## SrMg2Rh [R3m]
r²SCAN results
calculated VBM–CBM gap: 0.00 eV

## BaHBr2 [Pm, No. 6]
vdW-DF2 results
E_form: -1.94 eV/atom